compound; system; functional; result
free pair of neutral beryllium and yttrium atoms; lowest electronic state found, positive if the Y end is positive; scalar-relativistic r2SCAN; "electric dipole moment at an internuclear distance of 0.1 Å 0.75 D; electric dipole moment at an internuclear distance of 0.125 Å 0.70 D; electric dipole moment at an internuclear distance of 0.15 Å 0.67 D; electric dipole moment at an internuclear distance of 0.2 Å 0.69 D; electric dipole moment at an internuclear distance of 0.25 Å 0.76 D; electric dipole moment at an internuclear distance of 0.3 Å 0.03 D"
gaseous [BaI2]2; -; PBE0-D3(BJ); "electric dipole moment 13.41 D; HOMO energy, E_HOMO -6.34 eV; calculated E_LUMO − E_HOMO 4.34 eV; E_ZPE 5.6 kJ mol⁻¹; standard molar entropy at 298 K 511 J/(mol K); strongest infrared absorption peak, harmonic wavenumber 124 cm^-1"
gaseous RhCl(PF3)2; -; PBE0-D3(BJ); "electric dipole moment 2.61 D; HOMO energy, E_HOMO -7.64 eV; calculated E_LUMO − E_HOMO 4.22 eV; E_ZPE 61.2 kJ mol⁻¹; standard molar entropy at 298 K 476 J/(mol K); strongest infrared absorption peak, harmonic wavenumber 950 cm^-1"
gaseous BCl2(OEt); name: dichloro(ethoxy)borane; ωB97M-V without VV10//ωB97X-D3(BJ); μ 2.63 D
gaseous W(NH2)(OH)F4; -; ωB97X-D3(BJ); dipole moment μ 3.41 D
free pair of neutral silicon and argon atoms; lowest electronic state found, positive if the Ar end is positive; scalar-relativistic r2SCAN; "electric dipole moment at an internuclear distance of 1.6 Å 4.47 D; electric dipole moment at an internuclear distance of 1.8 Å 3.98 D; electric dipole moment at an internuclear distance of 2 Å 3.34 D; electric dipole moment at an internuclear distance of 2.2 Å 2.68 D; electric dipole moment at an internuclear distance of 2.4 Å 2.06 D; electric dipole moment at an internuclear distance of 2.6 Å 1.51 D"
gaseous BCl2(OtBu); name: (tert-butoxy)dichloroborane; ωB97M-V without VV10//ωB97X-D3(BJ); μ 3.07 D
gaseous VCl; name: vanadium monochloride; ωB97M-V without VV10//ωB97X-D3(BJ); μ 4.60 D
gaseous TiEtCl; name: chloro(ethyl)titanium; ωB97M-V without VV10//ωB97X-D3(BJ); μ 4.37 D
gaseous CoCl2(tmeda); tmeda: tetramethylethylenediamine; PBE0-D3(BJ); "electric dipole moment 8.48 D; HOMO energy, E_HOMO -6.47 eV; calculated E_LUMO − E_HOMO 5.11 eV; E_ZPE 602.7 kJ mol⁻¹; standard molar entropy at 298 K 511 J/(mol K); strongest infrared absorption peak, harmonic wavenumber 3016 cm^-1"
gaseous [InMe2(OAc)]2; -; PBE0-D3(BJ); "electric dipole moment 1.75 D; HOMO energy, E_HOMO -7.32 eV; calculated E_LUMO − E_HOMO 6.78 eV; E_ZPE 645.9 kJ mol⁻¹; standard molar entropy at 298 K 698 J/(mol K); strongest infrared absorption peak, harmonic wavenumber 1633 cm^-1"
gaseous Hf(CH2SiH2CH2SiH2I)I3; -; ωB97X-D3(BJ); dipole moment μ 5.36 D